Calculations on Ir(CH2CHCH2)(CO)2(ads) on IrSi(011) (b < a < c setting) with outermost Si layer with rev-vdW-DF2 yield a shortest bond from adsorbate Ir to surface Si of 2.35 Å, a shortest bond from adsorbate Ir to surface Ir of 2.83 Å, a shortest bond from adsorbate C to surface Si of 2.00 Å, a shortest bond from adsorbate C to surface Ir of 2.02 Å, a longest C-C bond length within the adsorbate of 1.45 Å and a longest Ir-C bond length within the adsorbate of 2.37 Å.